[r2SCAN+rVV10] H-passivated Ge(111), one H per top Ge, with 14.4 nm⁻² O added by adsorption, removal of one surface atom as GeO(g), 1.25 nm² cell (remark: not checked against measurements; a rebuilt layer, which a real surface needn't reach; an upper bound): E_rem, lowest value among the sites found, any ligands sourced from the surface = 3.15 eV